First-principles data

According to PBE, a neutral C-site vacancy (site 2 of 3) in Ti4Hf2C3N3 (space group C2) (36 atoms per supercell) has a DOS near E_F (about ±0.4 eV) of 0.309 states/eV per atom.
According to PBE, Sn incorporated on the Al sublattice (next to 4 Rh and 4 Ru) in intermetallic Ru3Rh2Al5 (space group C2/m) (10% Sn doping) (remark: doubtful) has a DOS near E_F (about ±0.4 eV) of 0.362 states/eV per atom.
According to rev-vdW-DF2, A7 P (space group R-3m) has a DOS near E_F (about ±0.4 eV) of 0.195 states/eV per atom and a Poisson's ratio from the Hill-averaged bulk and shear moduli of 0.167. When P (white, I-43m) is measured, the Poisson's ratio is 0.335.
At the PBE level, a neutral Si-on-Mg antisite in MgB2Si2 (space group P21/c) (30 atoms per supercell) shows a DOS near E_F (about ±0.4 eV) of 0.277 states/eV per atom.
At the revPBE level, Si incorporated on the P sublattice in strontium copper phosphide SrCuP (space group P63/mmc) (1 out of 8) shows a DOS near E_F (about ±0.4 eV) of 0.161 states/eV per atom.
According to PBE, a neutral B-site vacancy (5-fold site) in LaB4C2 (space group Amm2) (28 atoms per supercell) has a DOS near E_F (about ±0.4 eV) of 0.102 states/eV per atom.
According to LDA, I incorporated on the Se sublattice (site 4 of 8) in niobium tungsten molybdenum selenide NbW2MoSe8 (space group P3m1) (1 out of 24) has a DOS near E_F (about ±0.4 eV) of 0.283 states/eV per atom.
At the PBEsol level, Sn3C2Ge (space group P3m1) shows a DOS near E_F (about ±0.4 eV) of 0.206 states/eV per atom.
At the PBEsol level, the vanadium hafnium niobium carbide VHf2NbC4 (space group Pmmm) shows a DOS near E_F (about ±0.4 eV) of 0.377 states/eV per atom.
According to AM05, Zr3Si3N8 (space group R-3m) has a DOS near E_F (about ±0.4 eV) of 0.086 states/eV per atom.
According to PBE, Ta substituting for W in W2ReO9 (space group P-3m1) (16.7% Ta) (remark: doubtful) has a DOS near E_F (about ±0.4 eV) of 0.124 states/eV per atom.
According to BLYP, a neutral W-on-Si antisite (3-fold site) in tungsten ruthenium silicide WRuSi (space group P31m) (27 atoms per supercell) (remark: doubtful: the average over energy may be far from the value at the Fermi level itself, and can even change the other way) has a DOS near E_F (about ±0.4 eV) of 0.793 states/eV per atom.
According to LAK, W substituting for Ta in rock-salt TaC (space group Fm-3m) (1 in 16) has a DOS near E_F (about ±0.4 eV) of 0.283 states/eV per atom.
According to PBEsol, a neutral Pt-site vacancy (site 2 of 3) in intermetallic IrPt3Al6 (space group P3m1) (30 atoms per supercell) has a DOS near E_F (about ±0.4 eV) of 0.265 states/eV per atom.
According to LDA (VWN), the tantalum molybdenum sulfide TaMoS4 (space group Pmmn) (remark: doubtful) has a DOS near E_F (about ±0.4 eV) of 0.430 states/eV per atom.
At the optB88-vdW level, TaCrMoC3 (space group P3m1) (under +1% of biaxial strain in the (0001) plane) shows a DOS near E_F (about ±0.4 eV) of 0.520 states/eV per atom, a spin polarisation in the vicinity of the Fermi level of 8.64 % and a maximum local spin moment of 1.805 μ_B.